Computed values

| Crystal | Symmetry | Functional | Cell volume per atom [Å³/atom] |
|---|---|---|---|
| Nb₇Cr intermetallic | I4/mmm | DFT-HSE06 | 17.0 |